First-principles data

1. InAl4Sb5 (indium aluminum antimonide) [Cm], Ti on the Al site (site 3 of 4), 1 in every 12 substituted: GGA-PBE total spin moment m_s of the cell 1 Bohr magnetons, maximum atom-resolved spin moment 1.170 Bohr magnetons
2. Cd4MnS5 (cadmium manganese sulfide) [Cm], neutral Cd vacancy defect (site 4 of 4), cell size N_atoms = 30: r²SCAN+rVV10 (remark: doubtful: the moment doesn't fit the electron count, so bands are partly filled on this k-mesh) total spin moment m_s of the cell 13.45 Bohr magnetons, maximum atom-resolved spin moment 4.253 Bohr magnetons
3. Pb5S4Te [C2/m], neutral Pb vacancy (site 2 of 3), 30-atom cell: PW91 (remark: doubtful) total spin moment m_s of the cell 0.436 Bohr magnetons, maximum atom-resolved spin moment 0.041 Bohr magnetons
4. ScSbO4 [I-4], Cd on the Sc site, 1 in every 8 substituted: r²SCAN total spin moment m_s of the cell 1 Bohr magnetons, maximum atom-resolved spin moment 0.172 Bohr magnetons
5. CaMgF4 [P4/mmm], Ag substituting for Ca, 1 in 4: LAK total spin moment m_s of the cell 1 Bohr magnetons, maximum atom-resolved spin moment 0.603 Bohr magnetons
6. GeSi2 [P3m1], Al on the Ge site (site 2 of 2), 1 in every 8 substituted: r²SCAN (remark: doubtful) total spin moment m_s of the cell 0.221 Bohr magnetons, maximum atom-resolved spin moment 0.014 Bohr magnetons
7. W3MoO12 (tungsten molybdenum oxide) [P4mm], vanadium on the W site (site 3 of 3), 1 in every 6 substituted: GGA-PBEsol (remark: doubtful: the moment doesn't fit the electron count, so bands are partly filled on this k-mesh) total spin moment m_s of the cell 0.553 Bohr magnetons, maximum atom-resolved spin moment 0.073 Bohr magnetons
8. LiNiVO4 [Cmcm], Cd substituting for Li, 1 in 4: GGA-PBE total spin moment m_s of the cell 6.997 Bohr magnetons, maximum atom-resolved spin moment 1.456 Bohr magnetons
9. chalcopyrite magnesium silicon nitride, neutral Mg vacancy defect, cell size N_atoms = 32: PBE+D3 total spin moment m_s of the cell 2 Bohr magnetons, maximum atom-resolved spin moment 0.481 Bohr magnetons
10. 4H-zinc sulphide, Cl on the S site (site 2 of 2), +2.4% equibiaxial strain parallel to (0001), Cl doping level 25%: HSE (remark: doubtful) total spin moment m_s of the cell 0.125 Bohr magnetons, maximum atom-resolved spin moment 0.048 Bohr magnetons
11. TiSiC2 [Cm], P substituting for C (site 3 of 10), 1 in 20: GGA-PBEsol total spin moment m_s of the cell 0.995 Bohr magnetons, maximum atom-resolved spin moment 0.186 Bohr magnetons
12. K2MgH4 (potassium magnesium hydride) [I4/mmm], O on the H site (2-fold site), +3.6% equibiaxial strain parallel to (001), O doping level 5%: GGA-PBEsol total spin moment m_s of the cell 0.999 Bohr magnetons, maximum atom-resolved spin moment 0.121 Bohr magnetons